{"formula": "SnS₂", "case": "free-standing 2D crystal, uniaxial strain of +1.6% parallel to the shortest primitive vector", "xc": "PBEsol", "strain-induced change in total energy [meV atom⁻¹]": 1.862, "uniaxial stress (tension positive) [N/m]": 1.065}
{"formula": "Al₂PAs", "sg": "R3m, rhombohedral", "xc": "PBE+D3", "computed minimum direct band gap [eV]": 2.252}
{"formula": "TiTe₂", "sg": "Fd3̄m, cubic", "xc": "SevenNet-l3i5 (machine-learned potential)", "ΔEf [eV atom⁻¹]": -0.7, "experimental value": "TiTe2 (P-3m1): formation enthalpy = -50.9 kcal/mol"}
{"formula": "Ta3Co8Al", "sg": "C2/m", "case": "at 4.5 GPa", "xc": "PBE", "unit-cell parameter a [Å]": 8.756, "unit-cell parameter b [Å]": 5.309, "lattice constant c [Å]": 6.750, "ρ [g cm⁻³]": 11.92, "mean nearest-neighbour (NN) spacing [Å]": 2.466, "shortest Ta–X distance (X in the first shell) [Å]": 2.503}
{"formula": "B₂Se₃", "sg": "R3̄c, rhombohedral", "xc": "rev-vdW-DF2", "lowest zone-center optical phonon frequency (negative if imaginary) [cm⁻¹]": 31.65}
{"formula": "Li₂SO₃", "sg": "Cc, monoclinic", "xc": "MACE-MPA-0 (machine-learned potential)", "ΔEf [eV atom⁻¹]": -1.9, "experimental value": "Li2SO3 (phase not stated): formation enthalpy = -281.3 kcal/mol (298 K)"}
{"formula": "Au₂HgSiTe₄", "sg": "I4̄2m, tetragonal", "xc": "r²SCAN", "ρ [g cm⁻³]": 7.596, "mean nearest-neighbour (NN) spacing [Å]": 2.644, "unit-cell parameter a [Å]": 6.354, "lattice constant c [Å]": 12.27, "average nearest-neighbor distance at the 4-coordinate Au site [Å]": 2.724}
{"formula": "LiNbO3-type InFeO₃", "case": "biaxial ε∥ = +2%, (112̄0) plane", "xc": "r²SCAN", "remark": "not the ground state", "computed band gap Eg [eV]": 1.1}